compound & space group & case & theory & remark & result & lab value \\
\hline
4H-Ge & - & strained +4.5% in shear between [11$\bar{2}$0] and [1$\bar{1}$00] & PBEsol & - & imaginary part of the refractive index at 589 nm 1.934; RI at 193 nm 0.796; imaginary part of the refractive index at 193 nm 2.561 & unstrained Ge (Fd-3m): refractive index 4.01 (at 7000 nm) \\
In$_{2}$SnF$_{6}$ & No. 12 & - & PBEsol & doubtful & imaginary part of the refractive index at 589 nm 0.050 & - \\
NbTaGe & No. 129 & - & r²SCAN & doubtful: two programs disagree under PBEsol & imaginary part of the refractive index at 589 nm 2.563 & - \\
ordered In$_{0.8}$Al$_{0.2}$P$_{0.8}$Sb$_{0.2}$ & No. 44 & +1.5% isotropic strain within the (001) plane & HSE06 & doubtful & imaginary part of the refractive index at 589 nm 0.300 & - \\